Computed values

## tetragonal N3Sc2Y [P4/nmm, No. 129]
MACE-MPA-0 (machine-learned potential) results
lowest ω_opt(Γ) (< 0 if imaginary): 117.2 cm⁻¹

## orthorhombic Cu2GeSe3 [Imm2, No. 44], Bi_Se center (next to 3 Cu and 1 Ge), 1-in-15 replacement
PBEsol results
remark: doubtful: it relaxed to a cell whose proportions differ from the given one's by over 8%
density of states within about 0.4 eV of the Fermi energy: 0.267 states/eV per atom

## orthorhombic GeSi3Te4Ti2Zr2 [Fmm2, No. 42]
PBEsol results
crystallographic density D_x: 6.633 g/cc
average nearest-neighbor distance ⟨d_NN⟩: 2.720 Å
lattice constant a: 7.316 Å
unit-cell parameter b: 7.318 Å
lattice constant c: 17.69 Å
average nearest-neighbor distance around Ge (CN = 8): 2.673 Å

## rhombohedral BiFeO3, B_Fe center, 1-in-8 replacement
HISS results
calculated largest energy gap near the Fermi level: 4.168 eV
calculated E_LUMO − E_HOMO: 4.168 eV
total spin moment per cell: 5 μB
largest atomic spin magnetic moment: 4.149 μB